Simulation summary

- SnTaNbO₆ in Cm, monoclinic, biaxially strained by +1% in the (001) plane: DFT (LDA) elastic strain energy 1.941 meV atom⁻¹, average in-plane normal stress (+ tensile, − compressive) 2.240 GPa
- HfAuAl in F4̄3m, cubic, +1% equibiaxial strain in (001), other strain components zero: DFT-r2SCAN elastic strain energy 3.776 meV atom⁻¹, average in-plane normal stress (+ tensile, − compressive) 2.940 GPa
- ordered Cd₀.₂₅Hg₀.₅Zn₀.₂₅Te in P4̄m2, tetragonal, biaxially strained by -1% in the (110) plane: PET-OMat-S (machine-learned potential) elastic strain energy 0.977 meV atom⁻¹, average in-plane normal stress (+ tensile, − compressive) -0.437 GPa
- Bi2SiO5 in Cmc21, +2.4% shear strain between [001] and [010]: SevenNet-l3i5+D3(BJ) (machine-learned potential) elastic strain energy 1.253 meV atom⁻¹, τ 1.202 GPa